Calculated properties

hexagonal Pd2Si [No. 189], freestanding NW (wire axis ∥ [0001], D = 0.96 nm), 18 atoms/cell, cell formula Pd12Si6 | r2SCAN | share of the bulk's bonds lost in the ideal cut (bonds of up to 3.06 Å): 28 % | share of undercoordinated atoms in the ideal cut: 67 %
thermally activated ALD of Ir on the (111) face of iridium by dosing bis(ethene)(cyclopentadienyl)iridium, then HI and finally H2 in each cycle, doses: 10 Pa for 2 s then 100 Pa for 10 s then 100 Pa for 10 s, with 5 s purges | a mean-field microkinetic model on optB88-vdW//rev-vdW-DF2 (worse than guessing on published processes) (remark: this model missed its lab check; the model has no sink for the precursor's carbon, so any that stays limits growth; self-limited growth, with solid C favoured) | net Ir growth per cycle (400 °C): 1.8 atoms/nm²
amorphous indium gallium zinc oxide (In:Ga:Zn = 2:1:3 in atomic ratio) with interstitial oxygen, at a site where it rests at charge 0 as a peroxide ion, with O bonded to In at 2.16 Å, In at 2.25 Å, In at 2.29 Å, and O bonded to Zn at 2.07 Å, Zn at 2.10 Å, Fermi level at the conduction band minimum, against ½O2 | DD-PBE0 (remark: a learned potential made the glass; not checked against measurements, and a related check on crystals missed; one site in one model; includes a lasting rearrangement of the glass) | formation energy (charge -2): -1.24 eV
tetragonal Ni4P4Ta5 [No. 87], geometry optimized at the r²SCAN level | LAK | ballistic conductance per area (across the (001) plane): 0.339 ×10¹⁵ S/m² | ballistic conductance per area (across the (100) plane): 0.303 ×10¹⁵ S/m² | ballistic conductance per area (across the (110) plane): 0.301 ×10¹⁵ S/m² | ballistic conductance per area (across the (101) plane): 0.335 ×10¹⁵ S/m² | ballistic conductance per area (across the (111) plane): 0.330 ×10¹⁵ S/m²
ligand-exchange pathway from GeH4 + Al(CH3)3 to GeH3CH3 + AlH(CH3)2 in the gas phase | PBE0-D3(BJ)//ωB97X-D3(BJ) (remark: not checked against measurements) | reaction enthalpy at 298 K: 16.4 kJ/mol
clean (0001) surface of ruthenium, reaction Hf(NMe2)4 → Hf(NMe2)3* + NMe2* (Hf(NMe2)4 = tetrakis(dimethylamido)hafnium) at a full inhibitor layer of methoxytrimethylsilane (bound by SiMe3(OMe) → SiC4H11O* + ½ H2; 2.5 per nm²), surface cell area 1.57 nm² | r²SCAN+rVV10 (remark: not checked against measurements; the inhibitors move aside, over an unknown barrier) | reaction energy (from the separated reactants to the adsorbed products): -0.09 eV
C(ads) on Ti5Si3(0001), Si/Ti-terminated | rev-vdW-DF2 (remark: the program warned about an electronic state) | shortest bond from adsorbate C to surface Si: 1.93 Å | shortest bond from adsorbate C to surface Ti: 1.97 Å
CH3C(CH3)NC(CH3)N adsorbed on the Cu(111) surface | rev-vdW-DF2 | net Bader charge on the adsorbate: -0.44 e | work function change on adsorption (one adsorbate per 0.9 nm²): -1.24 eV | highest harmonic wavenumber of the adsorbate: 3052 cm-1
the gas-phase dissociative ionization e⁻ + ClF → Cl⁺ + F + 2 e⁻ | PBE0-D3(BJ)//ωB97X-D3(BJ) (remark: not checked against measurements) | thermochemical threshold energy at 0 K: 15.52 eV
tetragonal Ga3Nb5 [No. 140], geometry optimized at the r²SCAN level | r²SCAN + SOC + Boltzmann transport with a constant mean free path (remark: the same calculation in r2SCAN missed its lab check; may not be converged; so anisotropic that a polycrystal's value can lie far from the mean) | apparent carrier density from the size of the mean Hall coefficient at 295 K: 7.85 ×10²² cm⁻³ | Hall mobility at 295 K per nm of mean free path: 0.354 cm²/(V s)
hydroxylated (0001) surface of α-quartz SiO2 with 9.7 geminal Si-OH groups per nm², etch step (*O)SiF3 + COF2(g) → *OCOF + SiF4(g) (COF2 breaking the last Si-O back bond; once the site has reacted with 1 HF), cell area 1.44 nm² | transition-state theory on RPBE//r²SCAN+rVV10 (remark: r2SCAN+rVV10 missed its lab check on barriers) | log10 of the rate of crossing the barrier in s⁻¹ (from the gas at 1 Torr, per free site, 25 °C): -69.7 | log10 of the rate of crossing the barrier in s⁻¹ (from the gas at 1 Torr, per free site, 250 °C): -40.2 | log10 of the rate of crossing the barrier in s⁻¹ (from the gas at 1 Torr, per free site, 600 °C): -24.3
N–Ba pair (neutral atoms, isolated), lowest-energy electronic solution found, vs. two non-interacting atoms | scalar-relativistic PBE0 (remark: not checked against measurements) | interaction energy (1.1 Å apart): 37.99 eV | interaction energy (1.2 Å apart): 21.37 eV | interaction energy (1.3 Å apart): 11.27 eV | interaction energy (1.4 Å apart): 5.223 eV | interaction energy (1.5 Å apart): 1.628 eV | interaction energy (1.6 Å apart): -0.501 eV